First-principles data

According to r2SCAN+rVV10 shifted to the HSE06 gap, Cs2SiTe2Se (C2/m) has a computed onset above band gap of 0.34 eV, an onset of direct absorption at 10 per μm of 3.33 eV, a direct absorption at 589 nm of 0.00 per μm and an efficiency of an ideal solar cell 0.5 μm thick by direct absorption of 5.7 %. At the DFT-r2SCAN level, InTaF6 (P1, #1) shows a computed least direct gap with spin-orbit coupling of 3.96 eV. At the DFT-r2SCAN level, EuNiIO6 (P312, #149) shows a quadrupole coupling size (I) of 26.2 MHz, a highest NQR line (I) of 7.42 MHz, a field gradient Vzz (O) of 13.3 ×10²¹ V/m², a field gradient's asymmetry (O) of 0.42, a quadrupole coupling size (O) of 8.25 MHz and a highest NQR line (O) of 2.40 MHz. At the DFT-r2SCAN level, Ca4Mn3RuSi4 (P-4m2) shows a site moments (Ru) of -0.25 μB. According to DFT-r2SCAN, Ti3MoRu (Cmcm, #63) has a quadrupole coupling size (Ru) of 12.9 MHz and a highest NQR line (Ru) of 3.76 MHz. According to DFT-r2SCAN, ZrNi3Zn9 (C2/m, #12) has a states at the Fermi level per eV per atom of its element (Zr 4d) of 1.28, a states at the Fermi level per eV per atom of its element (Ni 3d) of 0.46 and a states at the Fermi level per eV per atom of its element (Zn 3d) of 0.009. According to r2SCAN shifted to the HSE06 gap, SnSi2O6 (C2/c, #15) has an onset of direct absorption at 1 per μm of 5.52 eV, a computed onset above band gap of 0.27 eV, an onset of direct absorption at 10 per μm of 6.68 eV, a direct absorption at 589 nm of 0.00 per μm and an efficiency of an ideal solar cell 0.5 μm thick by direct absorption of 0.0 %. At the DFT-r2SCAN level, LaFeGe2 (Cmmm, #65) shows a mean Bader charge (La) of 1.51 e, a mean Bader charge (Fe) of 0.02 e and a mean Bader charge (Ge) of -0.76 e.